Calculated properties

Task: estimate the PBEsol on HSE06 geometries result for a Rh_Zr center in m-ZrO₂ (charge -2, spin 1/2, about C1 symmetry, nucleus: O with 2 Zr at 2.00 to 2.11 Å and 1 Rh at 2.15 Å, 2.15 Å from the atom with the most spin) (remark: this charge is never the stable one).
Answer: Fermi contact hyperfine coupling a_iso of ¹⁷O -26.7 MHz, anisotropic ¹⁷O hyperfine coupling constant b (A∥ = a + 2b) -3.37 MHz, ¹⁷O quadrupole coupling constant -3.29 MHz and spin density integrated over the atom's Voronoi cell 0.024 electrons

Task: estimate the PBEsol on HSE06 geometries result for a nearest-neighbor Y_Hf–Zr_Hf pair in monoclinic HfO₂ [P2₁/c, No. 14] (charge 0, spin 1/2, about C1 symmetry, nucleus: O with 3 Hf at 2.04 to 2.16 Å, 2.74 Å from the atom with the most spin).
Answer: Fermi contact hyperfine coupling a_iso of ¹⁷O -6.45 MHz, anisotropic ¹⁷O hyperfine coupling constant b (A∥ = a + 2b) -13.8 MHz, ¹⁷O quadrupole coupling constant -1.35 MHz and spin density integrated over the atom's Voronoi cell 0.089 electrons

Task: estimate the rev-vdW-DF2 result for Al(iPr-amd)I adsorbed on Al-terminated NiAl(100) (iPr-amd: N,N'-diisopropylacetamidinate) (remark: some starts fell apart, so it may be short-lived).
Answer: adsorption-induced work function shift Δφ for a surface area of 1.49 nm² per adsorbate -0.26 eV and highest unscaled harmonic adsorbate frequency ω_max 3053 1/cm

Task: estimate the GGA-PBEsol result for the band of the rock of CH3 bonded to N (mixed with the antisymmetric N-C stretch of CH3 bonded to N; the 4th highest in wavenumber of 4 such; one mode per cell) at the reacting site after the step SiMe3(NMe2) → SiMe3* + NMe2* on clean germanium (100) surface with p(2×2) dimer buckling (A_cell = 1.3 nm²) (remark: the product may have lower forms).
Answer: harmonic frequency 1026 1/cm

Task: estimate the transition-state theory on r²SCAN+rVV10 result for the reaction Hf-O + H2 → Hf-H + H-O of one molecule with one Hf-O bond in amorphous La2Hf2O7 (at one 1.98 Å bond picked for a low transition state, with the attacked Hf bonded to 6 O, and the leaving O to 1 Hf and 2 La at angles of 106° and 128° to the bond) (remark: not checked against measurements; a learned potential made the glass; other bonds change too; the search is unsure in glasses with a metal; rough, as the saddle's unstable mode wasn't resolved; the attacked bond doesn't fully break; no tunnelling or back reaction).
Answer: log10(k/s⁻¹) at 400 °C, with the molecule already next to the bond 7.3 and log10(k/s⁻¹) at 900 °C, with the molecule already next to the bond 9.3

Task: estimate the HSE06 ΔSCF on r²SCAN geometries result for an O atom (neighbours Ga at 1.85 Å (which has 4 O), In at 2.19 Å (6 O), In at 2.43 Å (5 O), In at 2.50 Å (6 O); 2.85 Å from the defect) at interstitial H (charge -1; as H on metal; nearest metals In at 1.7 Å, In at 3.0 Å, Ga at 3.1 Å, Ga at 3.3 Å and Ga at 3.6 Å) in a-In–Ga–Zn–O with cation ratio In:Ga:Zn = 2:3:1 (remark: not checked against measurements; a learned potential made the glass; usually not the lowest form at this charge; without the cell's charged background, about 0.2 eV higher per unit of positive charge).
Answer: oxygen 1s core-level binding energy minus its mean value in the film without defects -0.33 eV

Q: What does r²SCAN+rVV10 give for the band of the rock of CH3 bonded to Si (mixed with the antisymmetric Si-C stretch of CH3 bonded to Si; the 3rd highest in wavenumber of 3 such; 2 modes per cell) at the reacting site after the step O-H* + SiMe3(NMe2) → O-SiMe3* + HNMe2 on SiO₂(101) (α-cristobalite) terminated by 2.4 OH and 2.4 trimethylsilyloxy groups per nm² (A_cell = 1.6 nm²) (remark: one of several forms of this termination; the product may have lower forms; less sure, as it couples to atoms that were held)?
A: The relative weight of the specified vibration in the band is 60 %.

Q: What does DD-PBE0 on r²SCAN+rVV10 geometries give for a rutile cell of 16 TiO₂ formula units in which 1 Sc and 1 V occupy Ti sites (energetically most favorable arrangement found, stress-free monoclinic cell (Cm)) (remark: not checked against measurements)?
A: The calculated energy band gap is 2.80 eV.

Q: What does CCSD(T)//ωB97X-D3(BJ) give for the gas-phase reaction CuCl + GeH₃ → Cu + GeH₃Cl (remark: the same calculation in ωB97M-V missed its lab check on activation energies; its basis overbinds saddles with such heavy atoms, so the barrier is probably too low)?
A: The activation enthalpy ΔH‡ at 298 K for the doublet pathway from isolated reactants is -33.9 kJ mol⁻¹.

Q: What does rev-vdW-DF2 give for the CHCHCHCC* + O* → CCHCHCC* + OH* step on the (100) surface of Ir?
A: The length of the breaking C-H bond in the transition state is 1.39 Å, the H-O bond length in the transition state (forming bond) is 1.21 Å, the imaginary frequency of the transition state (magnitude, rigid slab) is 1342 1/cm, the Bader charge on the adsorbate in the transition state (net) is -1.31 e and the ZPE correction to Ea,fwd is -0.14 eV.

Q: What does PBEsol on rescaled r²SCAN geometries give for (0001) cleavage through a layer of substitutional Hf on Ru sites in hexagonal Ru [P6₃/mmc, No. 194] (3.95 Hf atoms/nm² (1 per 4 primitive surface cells), charge-neutral supercell, cleaved between atomic layers 2.13 Å apart) (remark: not checked against measurements)?
A: The Griffith work of fracture after relaxation (both fracture surfaces together) is 5.59 J/m².

Task: estimate the r²SCAN result for C on O's site near the interface of amorphous Al2O3 on β-Ga2O3(-201) (depth 0.8 Å in β-Ga₂O₃ (from interface 1)) (remark: one site in one model; a metastable level in HSE06; includes a wider rearrangement of the stack; the same calculation in HSE06 missed its lab check).
Answer: (+5/+4) charge transition level above the VBM of β-Ga₂O₃ 0.82 eV, (+3/+2) charge transition level above the VBM of β-Ga₂O₃ 2.04 eV and (+2/+1) charge transition level above the VBM of β-Ga₂O₃ 1.56 eV

Task: estimate the r²SCAN result for an O atom (bonded to 4 In; 2.64 Å from the defect) at interstitial H (charge +1; as a hydroxyl; nearest metals In at 2.6 Å, In at 2.6 Å, In at 2.6 Å, In at 2.7 Å and In at 2.8 Å) in amorphous In₂O₃ (remark: not checked against measurements; a learned potential made the glass; without the cell's charged background, about 0.2 eV higher per unit of positive charge; with the core hole its sign may differ).
Answer: initial-state chemical shift of the O 1s binding energy from its mean in the defect-free film 0.40 eV and defect-induced initial-state shift in the O 1s binding energy of the same atom -0.04 eV

Q: What does r²SCAN give for an O atom (bonded to 3 In and 1 Zn; 2.78 Å from the defect) at an O vacancy (charge 0; the missing O was bonded to 1 In and 2 Ga; nearest metals In at 1.4 Å, Ga at 1.8 Å, Ga at 2.3 Å, In at 3.5 Å and In at 3.5 Å) in a-In–Ga–Zn–O with cation ratio In:Ga:Zn = 3:1:1 (remark: not checked against measurements; a learned potential made the glass; it may ionize in a larger cell; with the core hole its sign may differ)?
A: The initial-state chemical shift of the O 1s binding energy from its mean in the defect-free film is -0.05 eV and the defect-induced initial-state shift in the O 1s binding energy of the same atom is 0.08 eV.

Q: What does DD-RSH-CAM give for a Co_Bi center in α-Bi₂Se₃ (remark: a further charge may be stable; this method missed its lab check)?
A: The highest thermodynamically stable charge state is 0.00 e and the lowest stable defect charge state is -1 e.

Q: What does PBEsol on HSE06 geometries give for a nearest-neighbor N_O–Y_Hf pair in Hf1 O4 Zr1 [Pc, No. 7] (polar orthorhombic phase, Hf and Zr in alternate (001) planes, charge +3, spin 1/2, on the O site with 2 Hf and 1 Zr at a mean 2.11 Å, about C1 symmetry, nucleus: Zr with 6 O at 1.99 to 2.24 Å and 1 N at 2.26 Å, 2.26 Å from the atom with the most spin) (remark: the isotropic part is numerically unsure by about 3 MHz; the isotropic part lacks core polarization)?
A: The a_iso(⁹¹Zr) is 9.59 MHz.

Q: What does RPBE//r²SCAN+rVV10 give for the reaction O(surface) + 2 HBr(g) → 2 Br(surface) + H2O(g) on initially bare amorphous Al₂O₃ surface after substitution of 2 Br for each of 0.9 O atoms per nm² (A = 1.11 nm² per surface cell) (remark: not checked against measurements; a rebuilt layer, which a real surface needn't reach; one patch of a glass that a learned potential made)?
A: The mean energy of reaction for building up this coverage from zero is -1.61 eV.

Q: What does PBEsol ΔSCF on r²SCAN+rVV10 geometries give for an N atom (bonded to 2 C and Zr; accepting an H bond from N; one of 4 alike) of intact adsorbed Zr(NMe2)4 on Si(100)-(2×1), with one NH2 and one H on each dimer, and every NH2 on the same side of the row (coverage 0.85 per nm²) (remark: its lab check passed, but had no case like this)?
A: The N 1s core ionization energy (relative to the vacuum level of the surface with no adsorbate, calibrated using one experimental peak) is 401.72 eV.

Q: What does PBEsol on HSE06 geometries give for a nearest-neighbor V_B–Hᵢ pair in cubic B1 N1 [F4̄3m, No. 216] (charge -1, spin 1/2, about Cs symmetry, nucleus: B with 4 N at 1.52 to 1.58 Å, 1.52 Å from the atom with the most spin)?
A: The a_iso(¹¹B) is -11.8 MHz, the axial part b of the boron-11 hyperfine tensor (where A∥ = a + 2b) is 1.85 MHz, the boron-11 quadrupole coupling constant (QCC) is 0.47 MHz and the spin density integrated over the atom's Voronoi cell is -0.003 electrons.

Q: What does HSE06 on r²SCAN geometries give for an O atom (bonded to 4 In at 2.15 to 2.28 Å) in amorphous In-Ga-Zn oxide (In:Ga:Zn = 4:1:1) (defect-free, quenched sample 7) (remark: such values missed their lab check; a learned potential made the glass)?
A: The nuclear quadrupole coupling constant C_Q of ¹⁷O is -2.82 MHz.

Q: What does HSE06 on r²SCAN+rVV10 geometries give for the tetragonal (P42/nmc) phase of ZrO₂ with cation-site La on 3.12% of cation sites and anion-site Cl on 1.56% of anion sites (zero external stress, random alloy modelled by one Zr₃₁LaO₆₃Cl SQS) (remark: not checked against measurements)?
A: The calculated energy band gap (counting any defect levels) is 5.66 eV.

Task: estimate the RPBE//r²SCAN+rVV10 result for the reaction N-AlCl2* + NH3 + NH3 → N-AlCl(NH2)* + NH3·HCl (co-reactant's ligand exchange; following N-H* + AlCl3 → N-AlCl2* + HCl; the grafted Al is bonded to one N and two NH2 of the surface) on β-phase Si₃N₄(0001) with surface group densities of 6.0 nm⁻² (NH₂) and 6.0 nm⁻² (NH) (lateral cell area of 1.50 nm²) (remark: not checked against measurements; other bonds change too).
Answer: reaction energy ΔE, separated reactants → adsorbed products (before desorption) 0.22 eV

Q: What does HSE06 give for a nearest-neighbor Hf_Al–Sc_Al pair in wurtzite AlN [P6₃mc, No. 186] (charge -1, spin 1, about Cs symmetry, nucleus: N with 2 Al at 1.80 Å, 1 Hf at 2.05 Å and 1 Sc at 2.15 Å, 2.05 Å from the atom with the most spin)?
A: The PAW-sphere p spin population of the atom is 0.008 electrons.

Q: What does GGA-PBEsol give for one Cr adatom at the triangular-microfaceted B step of the Ag(111) surface?
A: The ΔE(terrace → step foot) is -0.659 eV.